DFT results

With r2SCAN+rVV10, we obtain for a surface Pt atom (bonded to 9 Pt, and to N of the adsorbate; 0.2 Å above the adsorbate-free surface's top heavy atom) beside intact adsorbed SiMe3(NMe2) on pristine Pt(111) (at a coverage of 0.94/nm²) a shortest Pt–Pt bond length of 2.80 angstrom, an upper end of the Pt–Pt bond-length range of 2.95 angstrom and a platinum–nitrogen bond distance to the adsorbate of 2.24 angstrom.